- BiAsO₃ (space group P2₁/c, #14): r²SCAN+rVV10 cell volume per atom 14.9 Å³ per atom
- Ni3O4 (space group Cmmm): DFT-r2SCAN total magnetic moment per atom 0.00 μ_B/atom
- Ba2Sr2Hf3Nb4O15 (space group P4/mbm): DFT-r2SCAN formation energy from the elements -3.24 eV/atom
- Pt₂CrMg (space group P4/mmm, #123): DFT-r2SCAN total magnetic moment per atom 0.00 μ_B/atom
- Se8S (space group C2): r²SCAN+rVV10 ρ 4.61 g/cm3, formation energy with respect to competing phases 12 meV per atom, atomization energy per atom 2.73 eV/atom
- VTe₃(041) (space group Cmcm, #63): r²SCAN+rVV10 work function φ 4.91 eV
- CoAcSi(110) (space group P2₁3, #198): RPBE (remark: on (110), C next to Ac and Co, H to Co and Si) final-state energy EFS for CH₄ dissociation (adjacent fragments, RPBE) -0.02 eV
- Be₂GeTe₄ (space group I4̄, #82), point defect v_Ge⁰, in the germanium-rich limit: r²SCAN+rVV10 formation energy E_f 2.52 eV
- thorium diarsenide(001) (space group P4/nmm, #129): DFT-r2SCAN (remark: on (001), N next to Th, H to As and Th) kinetic barrier to dissociation of surface-bound NH₃ with the r2SCAN meta-GGA 1.49 eV, DFT-r2SCAN reaction barrier for NH₃ dissociation starting from the free molecule and clean surface 0.56 eV, TS energy for NH₃ bond scission calculated with the r2SCAN meta-GGA 0.56 eV
- Ga₂MnMgN₄ (space group Pmn2₁, #31): DFT-r2SCAN (remark: the magnetic order is undecided) maximum on-site magnetic moment 2.47 Bohr magnetons, saturation magnetization 0.38 T, abs(P(EF)) 100 %, E(lowest non-FM order) − E(FM) -3 meV per magnetic atom
- Ba3Sc2WO9 (space group P-3m1): DFT-HSE06 calculated smallest valence-to-conduction band separation at the same k-point 4.07 eV, ρ 6.60 g/cm3, formation energy with respect to competing phases -43 meV per atom
- Sn₄Ca₁₂NaSbTe₁₈ (space group Cm, #8): DFT-r2SCAN calculated band-gap energy 0.53 eV
- Sn₃Ti₉Hf₃C₈As₃ (space group Pm, #6): DFT-r2SCAN ρ 7.25 g/cm3, formation energy with respect to competing phases 86 meV per atom, atomization energy per atom 6.25 eV/atom, D(EF) 0.35 per eV per atom
- Ba3SnO (space group Imma): r²SCAN+rVV10 calculated band-gap energy 0.00 eV
- Pt₂₄OsCo₇ (space group Pm3̄m, #221): DFT-r2SCAN (remark: the magnetic order is undecided) maximum on-site magnetic moment 2.36 Bohr magnetons, saturation magnetization 0.41 T, abs(P(EF)) 0.00 %, E(lowest non-FM order) − E(FM) -7 meV per magnetic atom
- InLaTe₂ (space group R3̄m, #166): r²SCAN+rVV10 average surface energy γ_avg of the Wulff particle 0.37 J/m2, surface area fraction of the dominant form on the equilibrium crystal shape 44 %, equilibrium morphology flatness 1.78, particle elongation (Gibbs–Wulff construction) 1, Wulff crystal sphericity 0.85, formation energy ΔEf for a 5 nm crystallite -1.097 eV/atom